amorphous In-Ga-Zn oxide (In:Ga:Zn = 4:2:3), O atom (neighbours Ga at 1.89 Å (which has 4 O), Ga at 1.92 Å (5 O), In at 2.29 Å (5 O), In at 2.30 Å (6 O)), defect-free, quenched sample 1, 1 eV broadening, energy scale calibrated to ZnO's measured peak by LAK with a full core hole on r2SCAN geometries (remark: not checked against measurements; a learned potential made the glass) -> O K-edge absorption cross section at the 1st of 3 peaks 1.25 Mb, X-ray absorption cross-section σ at the 2nd of 3 O K-edge peaks 0.77 Mb, σ_abs at the 3rd of 3 O K-edge peaks 0.64 Mb
the reaction CH2C(O)O* + O* → CHC(O)O* + OH* on Ru(10-15) by harmonic transition-state theory on RPBE//rev-vdW-DF2 -> log10 of the site-normalized forward rate constant in s⁻¹ at unit coverages, 200 °C -5.8, log10 of the site-normalized forward rate constant in s⁻¹ at unit coverages, 300 °C -2.4, log10 of the site-normalized forward rate constant in s⁻¹ at unit coverages, 400 °C -0.1, lg(k_rev/s⁻¹) at 300 °C, site-normalised, unit coverages 2.6
bare monoclinic WO3(001), ordered monolayer of the carboxylic acid C3H6O2 (R-COOH → RCOO* + H*, R = ethyl, H* on a surface anion), 1.84 molecules per nm², 1 per cell by r2SCAN+rVV10 on rev-vdW-DF2 geometries (remark: this kind of calculation missed its lab check; such changes were mostly too negative; protons moved, so the layer isn't quite the equation's product) -> surface-dipole contribution to the work function change on coating (vacuum-level step, no band bending) -1.46 eV
reaction (Cp)* → CHCHCHCHCH* on Ni/Si-terminated NiSi(010) (axes b < a < c) by harmonic transition-state theory on RPBE//rev-vdW-DF2 (remark: the barrier may be too low, as DFT didn't follow the whole path) -> 200 °C forward rate constant, log10(k/s⁻¹) -0.5, 300 °C forward rate constant, log10(k/s⁻¹) 1.9, 400 °C forward rate constant, log10(k/s⁻¹) 3.6
zinc-blende SiGe (F-43m), nitrogen at the silicon position (NSi), an ordered alloy, charge 0, spin 1/2, about Td symmetry, nucleus: Ge with 4 Si at 2.40 to 2.41 Å, 8.05 Å from the atom with the most spin, mean of 12 alike by DD-PBE0 on HSE06 geometries -> N↑ − N↓ in the atom's Voronoi cell 0.004 electrons
HfCl4-adsorbed α-cristobalite SiO2 (101) surface, 4.9 single silanol groups/nm², intact molecule, surface coverage 0.61 nm^-2 by r2SCAN+rVV10 -> shortest adsorbate–surface Hf–O distance 2.29 Å, O-H(surf)···Cl hydrogen bond length (shortest, H···Cl) 2.44 Å, largest Δr(Hf–Cl) upon adsorption 0.110 Å
Si, zinc at an interstitial site (Zn_i), charge +1, spin 1/2, about Td symmetry, nucleus: Zn with 10 Si at 2.47 to 2.77 Å, part of the defect and with the most spin by r2SCAN on HSE06 geometries (remark: probably depends on the cell's size; the isotropic part lacks core polarization) -> isotropic part of the zinc-67 hyperfine coupling 691 MHz, ⁶⁷Zn dipolar hyperfine coupling T (A∥ = a_iso + 2T) 0.00 MHz
an adlayer of (CH3)3CN on Si-terminated hexagonal MoSi2(10-11), 1.07 nm² cell by rev-vdW-DF2 -> work function of the adsorbate-covered surface at 0.9 per nm² 4.45 eV, q_Bader per adsorbate (average, 0.9 nm⁻²) -1.38 e, work function of the adsorbate-covered surface at 1.9 per nm² 4.02 eV, q_Bader per adsorbate (average, 1.9 nm⁻²) -1.43 e, work function of the adsorbate-covered surface at 2.8 per nm² 3.77 eV, q_Bader per adsorbate (average, 2.8 nm⁻²) -1.44 e
CN* → C* + N* on Ir(111) by harmonic transition-state theory on rev-vdW-DF2 (remark: this method missed its lab check on barriers) -> 200 °C forward rate constant, log10(k/s⁻¹) -3.1, 300 °C forward rate constant, log10(k/s⁻¹) -0.4, 400 °C forward rate constant, log10(k/s⁻¹) 1.5, lg(k_rev/s⁻¹) at 300 °C, site-normalised, unit coverages -4.0
one Na atom on free-standing monolayer 1T-TiS2 with one S vacancy in the upper face, where it lands from below by r2SCAN+rVV10 -> Na Bader charge 0.91 e, site-projected moment of Na (Hirshfeld scheme) 0.00 μB, total spin magnetic moment 3 μB, minimum Na–S separation 2.73 Å
Cp-covered CoSi2(111) surface terminated by Si, slab area 1.49 × 10⁻¹⁴ cm² per cell by RPBE//rev-vdW-DF2 (remark: not checked against measurements) -> adlayer formation energy per adsorbate at 0.7/nm², with gaseous CH4 and H2 as reference states 6.93 eV, adlayer formation energy per adsorbate at 1.3/nm², with gaseous CH4 and H2 as reference states 7.01 eV, adlayer formation energy per adsorbate at 2.0/nm², with gaseous CH4 and H2 as reference states 7.06 eV, adlayer formation energy per adsorbate at 2.7/nm², with gaseous CH4 and H2 as reference states 7.16 eV, adlayer formation energy per adsorbate at 4.0/nm², with gaseous CH4 and H2 as reference states 7.45 eV, adlayer formation energy per adsorbate at 4.7/nm², with gaseous CH4 and H2 as reference states 7.62 eV
a-InGaZnO4 model prepared by cooling at 3 K/ps, O atom (bonded to 2 In and 1 Ga; 3.69 Å from the defect) at an O vacancy holding one H (charge +1; as H on metal; the missing O was bonded to 1 Ga and 3 Zn; nearest metals Ga at 1.8 Å, Zn at 1.9 Å, Zn at 2.9 Å, Zn at 3.1 Å and Ga at 3.3 Å) by r2SCAN (remark: such values missed their lab check; a learned potential made the glass; includes a lasting rearrangement of the glass) -> C_Q (e²qQ/h) of ¹⁷O 5.52 MHz, EFG tensor asymmetry 0.29
an isolated pair of neutral H and Zr atoms, lowest electronic state found, the interaction energy over the bare nuclei's repulsion by scalar-relativistic r2SCAN (remark: not checked against measurements) -> φ(r = 0.05 Å) 0.665, φ(r = 0.07 Å) 0.583, φ(r = 0.1 Å) 0.489, φ(r = 0.125 Å) 0.425, φ(r = 0.15 Å) 0.371, φ(r = 0.2 Å) 0.286
polar orthorhombic (Pca21) Hf0.5Zr0.5O2 with Ta on 6.25% of the cation sites and N on 3.12% of the anion sites, stress-free, one quasi-random Hf15Zr15Ta2O62N2 cell, uniform polarization reversal with the polar and spacer layers swapping roles by HSE06 on r2SCAN+rVV10 geometries (remark: not checked against measurements; may be too low, as this method's own top may lie elsewhere; another path to the same state is lower) -> energy barrier to polarisation reversal, ΔEb 48.1 meV per formula unit
cubic Ge (Fd-3m), coherent twin interface on the (111) plane, stretched by 3% perpendicular to the plane, with the work term for that constant stress included by r2SCAN (remark: not checked against measurements) -> fault energy per unit area 28.9 mJ/m²
amorphous AlN with one added Ga atom, charge +3, Fermi level at the gap centre, ⟨lowest-energy site⟩ averaged over the simulation cells by r2SCAN+rVV10 on r2SCAN geometries (remark: not checked against measurements; a learned potential made the glass) -> solution energy relative to bulk Ga 2.19 eV, solution energy relative to a free gallium atom -0.84 eV